{"compound": "SiO₂/Si(110)", "system": "O vacancy (charge 0; 0.2 Å into the amorphous SiO2 from the interface; nearest its centre are Si at 1.3 Å, Si at 1.4 Å and O at 2.2 Å) in a stack", "method": "PBEsol on HSE06 geometries", "remark": "atoms' shifts narrowly missed their lab check; one small model of the interface", "defect-induced O 1s core-level binding-energy shift without final-state effects, for an individual atom 3.6 Å from the defect centre [eV]": -0.01, "defect-induced Si 2p core-level binding-energy shift without final-state effects, for an individual atom 3.8 Å from the defect centre [eV]": 0.11, "initial-state Si 2p BE shift due to the defect for the atom with the lower of 2 distinct values 3.9 Å from its center [eV]": -0.07, "defect-induced Si 2p XPS binding energy shift in the initial-state approximation for the one atom of the higher-valued of 2 types located 3.9 Å from the center of the defect [eV]": 0.00, "defect-induced O 1s core-level binding-energy shift without final-state effects, for an individual atom 4.1 Å from the defect centre [eV]": 0.07}